With PBE+D4, we obtain for aluminium orthophosphate (P6_3mc) (+2.4% biaxial strain in the (0001) plane, other dimensions held) an E(ε) − E(0) of 16.69 meV/atom and a mean in-plane normal stress in the tension-positive convention of 5.943 GPa.
With SevenNet-0 (machine-learned potential), we obtain for Cu6SnGe (Pmm2) (+2% uniaxial strain along [001]) an E(ε) − E(0) of 0.718 meV/atom and a uniaxial tensile stress (negative in compression) of 0.831 GPa.
With PET-MAD-S 1.6 (machine-learned potential), we obtain for HfZrN2 (P-6m2) (+3% biaxial strain in the (0001) plane, other dimensions held) an E(ε) − E(0) of 34.93 meV/atom and a mean in-plane normal stress in the tension-positive convention of 14.70 GPa.
With SevenNet-l3i5 (machine-learned potential), we obtain for wurtzite boron nitride (+3% uniaxial strain along [0001], other dimensions held) an E(ε) − E(0) of 12.78 meV/atom and a uniaxial tensile stress (negative in compression) of 22.21 GPa.